With DFT-HSE06, we obtain for orthorhombic MgCdTe<sub>2</sub> (space group Amm2, orthorhombic) (uniaxial strain ∥ [010]: +1%) a distance from Te to its farthest first-shell neighbor of 2.931 Å and a mean transverse normal strain of -0.281 %. Calculations on BiIn2YTe6 (space group Cm) (on the lattice of BiIn2SbTe6) with HSE06+D3(BJ) yield a calculated E<sub>g</sub> (direct) of 1.103 eV. Calculations on CS2 (space group Cmce) with rVV10 yield an enthalpy of formation of 0.13 eV per atom. Calculations on tetragonal Fe<sub>7</sub>Pb (space group I4/mmm, tetragonal) with PBEsol+DMFT yield a max. long-lived d moment (PM state) of 2.475 μ_B and a max. instantaneous d moment of 2.695 μ_B. With DFT-PBEsol, we obtain for tetragonal TaMn<sub>2</sub>Ga (space group P4/mmm, tetragonal) an enthalpy of formation of -0.22 eV per atom. Calculations on tetragonal Fe<sub>3</sub>GaCd<sub>2</sub> (space group P4/mmm, tetragonal) with DFT (LDA) (remark: doubtful: it relaxed to a cell whose proportions differ from the given one's by over 8%) yield a magnetic moment of 0.95 μB/atom. Calculations on hexagonal Pb<sub>4</sub>Nb<sub>2</sub>O<sub>9</sub> (space group P6<sub>3</sub>/m, hexagonal) with DFT-PBEsol yield a hole eff. mass (directional harmonic avg.) of 1.083 m₀. With DFT-r2SCAN, we obtain for tetragonal Sc<sub>6</sub>In<sub>2</sub>BN (space group P4/mmm, tetragonal) an incompressibility of 96 GPa. Calculations on orthorhombic CFN (space group Imm2, orthorhombic) (pressurized to 3 GPa) with mTASK yield an effective mass of electrons of 0.90 m₀. Calculations on tetragonal Zr<sub>5</sub>Te<sub>4</sub> (space group I4/m, tetragonal) ((001) in-plane biaxial strain of -0.8%) with DFT-r2SCAN yield a N(E) within ~0.2 eV of E<sub>F</sub> of 0.564 states/eV per atom, a strain-induced change in total energy of 1.346 meV/atom and an average in-plane stress (tensile positive) of -1.100 GPa. Calculations on C7H5IO2 (space group P21) (at 4.5 GPa) with DD-r2SCANH yield a calculated E<sub>g</sub> (direct) of 3.168 eV. Calculations on monoclinic Se<sub>2</sub>F (space group C2/m, monoclinic) with rev-vdW-DF2 yield a lowest zone-center optical phonon frequency (negative if imaginary) of -53.57 1/cm.